First-principles data

compound & space group & case & method & remark & result \\
\hline
LaNiSb2 & P4/nmm & biaxially strained by +0.5% in the (110) plane & PBEsol+DMFT & - & max. long-lived d moment (PM state) 0.074 μB; largest instantaneous d-shell magnetic moment 0.956 μB; effective mass enhancement 1.202 \\
CaNiRuGe2 & I-4m2 & - & PBEsol+DMFT & - & max. long-lived d moment (PM state) 0.046 μB; largest instantaneous d-shell magnetic moment 1.437 μB; effective mass enhancement 1.131 \\
NbPtCu4 & F-43m & biaxially strained by -1.6% in the (110) plane & PBEsol+DMFT & - & max. long-lived d moment (PM state) 0.137 μB; largest instantaneous d-shell magnetic moment 1.774 μB; effective mass enhancement 1.055 \\
CoV & Pm-3m & - & PBEsol+DMFT & - & max. long-lived d moment (PM state) 0.828 μB; largest instantaneous d-shell magnetic moment 1.985 μB; effective mass enhancement 2.252 \\
SrMn2Bi2 & I4/mmm & P = 0.5 GPa & PBEsol+DMFT & - & max. long-lived d moment (PM state) 4.693 μB; largest instantaneous d-shell magnetic moment 4.729 μB \\
V3Mo3Ni2 & R32 & - & PBEsol+DMFT & - & max. long-lived d moment (PM state) 0.379 μB; largest instantaneous d-shell magnetic moment 1.881 μB; effective mass enhancement 1.369 \\
W3V & Fm-3m & - & PBEsol+DMFT & - & max. long-lived d moment (PM state) 0.090 μB; largest instantaneous d-shell magnetic moment 1.784 μB; effective mass enhancement 1.062 \\
HfFe5 & F-43m & +2.4% uniaxial strain along [110] & PBEsol+DMFT & - & max. long-lived d moment (PM state) 2.536 μB; largest instantaneous d-shell magnetic moment 2.769 μB \\
Y3LuCo4C4 & I-42m & - & PBEsol+DMFT & - & max. long-lived d moment (PM state) 0.656 μB; largest instantaneous d-shell magnetic moment 1.540 μB; effective mass enhancement 2.185 \\
V2CoSi2 & Immm & - & PBEsol+DMFT & - & max. long-lived d moment (PM state) 0.227 μB; largest instantaneous d-shell magnetic moment 1.902 μB; effective mass enhancement 1.338 \\
CoAl4 & I4/mmm & shear strain of +3.38% between the [110] and [001] directions & PBEsol+DMFT & - & max. long-lived d moment (PM state) 0.138 μB; largest instantaneous d-shell magnetic moment 1.298 μB; effective mass enhancement 1.176 \\
Cu4MnSe4 & I-42m & P = 4 GPa & PBEsol+DMFT & - & max. long-lived d moment (PM state) 3.687 μB; largest instantaneous d-shell magnetic moment 3.837 μB \\
NbW & Cmmm & - & PBEsol+DMFT & - & max. long-lived d moment (PM state) 0.075 μB; largest instantaneous d-shell magnetic moment 1.711 μB; effective mass enhancement 1.046 \\
Sc3TiCu4 & P4/mmm & - & PBEsol+DMFT & - & max. long-lived d moment (PM state) 0.555 μB; largest instantaneous d-shell magnetic moment 1.728 μB; effective mass enhancement 1.252 \\
L21 MnIr2Ga & - & - & PBEsol+DMFT & - & max. long-lived d moment (PM state) 3.665 μB; largest instantaneous d-shell magnetic moment 3.815 μB \\
WPt2Ni & P4/mmm & - & PBEsol+DMFT & - & max. long-lived d moment (PM state) 0.149 μB; largest instantaneous d-shell magnetic moment 1.043 μB; effective mass enhancement 1.129 \\
NiCu3 & Pmmm & - & PBEsol+DMFT & - & max. long-lived d moment (PM state) 0.178 μB; largest instantaneous d-shell magnetic moment 0.975 μB; effective mass enhancement 1.427 \\
hexagonal FeGe & P6/mmm & +1.5% biaxial strain in the (10-10) plane & PBEsol+DMFT & - & max. long-lived d moment (PM state) 1.422 μB; largest instantaneous d-shell magnetic moment 2.116 μB; effective mass enhancement 3.107 \\
Mn2OsSn & F-43m & on the lattice of Mn2FeSn & PBEsol+DMFT & - & max. long-lived d moment (PM state) 3.367 μB; largest instantaneous d-shell magnetic moment 3.567 μB \\
ZrNbGe & I4/mmm & - & PBEsol+DMFT & - & max. long-lived d moment (PM state) 0.073 μB; largest instantaneous d-shell magnetic moment 1.711 μB; effective mass enhancement 1.051 \\
W3Fe & Fm-3m & - & PBEsol+DMFT & not the ground state & max. long-lived d moment (PM state) 1.622 μB; largest instantaneous d-shell magnetic moment 2.240 μB \\
VCoGa2 & P4/mmm & - & PBEsol+DMFT & - & max. long-lived d moment (PM state) 0.305 μB; largest instantaneous d-shell magnetic moment 1.874 μB; effective mass enhancement 1.446 \\
WTiSn2S8 & C2/m & - & PBEsol+DMFT & - & max. long-lived d moment (PM state) 0.070 μB; largest instantaneous d-shell magnetic moment 1.442 μB; effective mass enhancement 1.026 \\
Pd5Ge & R32 & keeping the Pd5Sn lattice & PBEsol+DMFT & - & max. long-lived d moment (PM state) 0.040 μB; largest instantaneous d-shell magnetic moment 0.694 μB; effective mass enhancement 1.086 \\
NiCu & Pmmn & - & PBEsol+DMFT & - & max. long-lived d moment (PM state) 0.262 μB; largest instantaneous d-shell magnetic moment 1.002 μB; effective mass enhancement 2.036 \\
Be5Ti & P6/mmm & - & PBEsol+DMFT & - & max. long-lived d moment (PM state) 0.213 μB; largest instantaneous d-shell magnetic moment 1.745 μB; effective mass enhancement 1.199 \\
CuMnAs & P4/nmm & - & PBEsol+DMFT & not the ground state & max. long-lived d moment (PM state) 2.941 μB; largest instantaneous d-shell magnetic moment 3.220 μB \\
Pd3Cu2 & R-3m & P = 8 GPa & PBEsol+DMFT & - & max. long-lived d moment (PM state) 0.079 μB; largest instantaneous d-shell magnetic moment 0.651 μB; effective mass enhancement 1.094 \\
Ti2Ge & I4/mcm & - & PBEsol+DMFT & - & max. long-lived d moment (PM state) 0.094 μB; largest instantaneous d-shell magnetic moment 1.650 μB; effective mass enhancement 1.183 \\
Al3TiRh4 & P4/mmm & - & PBEsol+DMFT & - & max. long-lived d moment (PM state) 0.082 μB; largest instantaneous d-shell magnetic moment 1.515 μB; effective mass enhancement 1.121 \\
Ni4Mn3Cu & Fmm2 & - & PBEsol+DMFT & - & max. long-lived d moment (PM state) 3.503 μB; largest instantaneous d-shell magnetic moment 3.667 μB \\
Au8Mn3Cu & C2/m & - & PBEsol+DMFT & - & max. long-lived d moment (PM state) 3.911 μB; largest instantaneous d-shell magnetic moment 3.994 μB \\